Simulation summary

HSE06 gives a disordered solid solution of CdxZn1−xTe (x = 0.114) [F-43m, #216] a computed band gap of 2.21 eV.
HSE06 predicts that a disordered solid solution of AlN1−xAsx (x = 0.067) [P63mc, #186] has a computed band gap of 3.04 eV.